compound, space group, functional, bulk modulus [GPa]
Bi4InS7, Cm, r2SCAN+rVV10, 42
Ca₃O₁₂SrTi₄, No. 6, r2SCAN meta-GGA, 161
pyrite-type CdS₂, -, r2SCAN+rVV10, 71
NiTiF6, R-3, r2SCAN+rVV10, 34
Cd₃O₆S, No. 2, r2SCAN meta-GGA, 88
C₄O₂S₄, No. 14, r2SCAN+rVV10, 13
Al₃N₂Sc₉, No. 164, r2SCAN meta-GGA, 93
GeScTb, No. 139, r2SCAN meta-GGA, 76